Computed values

(110) Sc3Te4 surface [C2/m, No. 12], slab thickness = 7.8 Å; r²SCAN; work function: 4.14 eV
(110) GaGePt surface [F-43m, No. 216], slab thickness = 4.2 Å; HSE06; calculated band gap: 0.00 eV
Ba5Ca [Amm2, No. 38]; PBEsol; volume: 54.4 Å³/atom
Pt5In2Ga [Pbam]; PBEsol; volume: 16.0 Å³/atom
Au3BaGa2 [P6/mmm, No. 191]; r2SCAN+SOC; density of states within about 0.4 eV of the Fermi level: 0.410 states/eV per atom
(11-20) As2La2Rh surface [P6_3/mmc, No. 194], slab thickness = 8.5 Å; PET-MAD-S 1.6 (machine-learned potential); surface energy: 1.11 J/m2
(110) AlCo2Ir surface [P4/mmm, No. 123], slab thickness = 9.2 Å; MS-PBEl; net moment: 0.93 μB/atom
CuFe2Pd6 [Fmmm, No. 69]; EAM (force field) (remark: without LO-TO splitting); top optical phonon: 227 cm-1
AlBiO3, (001)-oriented slab, thickness ≈ 10 Å, indices referred to the ordered cell, La substituted for the outermost Bi; LDA; calculated smallest direct gap: 3.084 eV
(10-10) Ga3Ge2La3Pd surface [P-62m, No. 189], slab thickness = 6.3 Å; PBEsol; density of states within about 0.2 eV of the Fermi level: 0.425 states/eV per atom
AuCa2NPt [P4/mmm, No. 123], N-site C (C_N), 1 out of 8; PBEsol; substitution energy: 1.03 eV
CIrV2 [R3m, No. 160]; PBEsol; lowest optical phonon at the zone centre (negative if imaginary): 114.8 cm⁻¹
(010) Cs2PdS2 surface [Immm, No. 71], slab thickness = 11.0 Å; SevenNet-0 (machine-learned potential); surface energy: 0.32 J/m2
IrLa8Pt5 [I-4, No. 82], La-site Hf (Hf_La) (next to 3 Pt), 12.5% Hf doping; MS-B86bl; density of states within about 0.4 eV of the Fermi level: 0.775 states/eV per atom
MgSbSe2Br [C2/m], (100) surface, 13.0 Å film; HSE06; surface energy: 0.16 J/m2
(0001) beryllium oxide surface [P6_3/m, No. 176], slab thickness = 8.3 Å; LDA; ionization energy: 7.71 eV
Co3CrMg2S8 [R-3m, No. 166], Co-site Zn (Zn_Co), 1 out of 6; PBEsol (remark: not the ground state); substitution energy: 0.54 eV
(100) RuTaZr surface [I4mm, No. 107], slab thickness = 11.1 Å; r2SCAN+SOC; work function: 3.86 eV
ordered ScP0.5As0.5 [R-3m, No. 166]; r²SCAN; density of states within about 0.2 eV of the Fermi level: 0.111 states/eV per atom
LaFe [R-3m], Ca substituting for La, 1 in 14; HISS; density of states within about 0.4 eV of the Fermi level: 0.630 states/eV per atom; spin polarisation near the Fermi level: -6.37 %; net spin moment of the cell: 29.54 μB; largest spin moment on one atom: 2.870 μB
IrMg2Si2 [P4/mbm, No. 127], neutral vacancy on the Ir sublattice (V_Ir), supercell size: 40 atoms, reference: pure elements; PBEsol; defect formation energy: 3.94 eV
orthorhombic silicon diphosphide [Pnma, No. 62], P-site Ge (Ge_P) (site 1 of 4), 1 out of 32; r2SCAN+rVV10; net spin moment of the cell: 1 μB; largest spin moment on one atom: 0.245 μB
Ba2PdPtS12 [P-1, No. 2]; r²SCAN; mean electron mass: 1.16 m_e
LaMg4Y [F-43m, No. 216], Mg-site Ag (Ag_Mg), 1 out of 32; MS1; substitution energy: -0.56 eV